Computed values

crystal, symmetry, theory, remark, ΔE_f [eV per atom]
LaYNi8Ge2, "Immm, no. 71", r²SCAN+rVV10, -, -0.46
MgNiCu, Imma, r²SCAN+rVV10, -, -0.11
ZrPt5As, P4/mmm, AM05, doubtful: it includes the strain energy of another functional's geometry, -0.69
SnPtS2Se2, "P-6m2, no. 187", SCAN+rVV10, -, -0.11
Ag5Sn2, "P4/mmm, no. 123", OFR2, doubtful: it includes the strain energy of another functional's geometry, 0.08
KGaSiSeS3, "P1, no. 1", SevenNet-l3i5 (machine-learned potential), -, -0.83
Sr2Y, "I4/mmm, no. 139", PBEsol, -, 0.19
NbRh7, "Fm-3m, no. 225", r2SCAN, -, -0.26
RuZn2Ge, "P63/mmc, no. 194", PBEsol, -, -0.11
Ta2W2Mo, "I4mm, no. 107", PBEsol, -, -0.13
CsKAgSb, P21/m, r2SCAN, -, -0.51
TaNb5N6, "R32, no. 155", PBEsol, -, -1.33
Ga4B3As7, "R3m, no. 160", PET-OMAD-S (machine-learned potential), -, 0.01
chalcopyrite silver aluminum sulfide, "I-42d, no. 122", PBEsol, -, -0.77
ordered In0.25Ga0.75P0.75Sb0.25, "Pm, no. 6", HSE06, -, -0.32
ordered Cs0.5Rb0.5Se, "Pmc21, no. 26", PBEsol, -, -0.93
Sc2S2Se, Immm, PET-MAD-S 1.6 (machine-learned potential), -, -2.13
ordered CsHgBrI1.5Cl0.5, "Pm, no. 6", PBEsol, -, -1.10
Pb2AsI, "R-3m, no. 166", LDA, doubtful: it includes the strain energy of another functional's geometry, -0.37
Na3HF2, "P-3m1, no. 164", HSE06, doubtful: it includes the strain energy of another functional's geometry, -1.95
ordered SnS0.75Se0.25, "I4/mmm, no. 139", PET-MAD-S 1.6 (machine-learned potential), -, -0.42
ZrIn2Si, I4/mmm, r2SCAN, -, -0.23
Ta3W2Ru, P4/mmm, r2SCAN, -, -0.25
ordered CaAuAs0.75P0.25, "Fmm2, no. 42", PBEsol, -, -0.86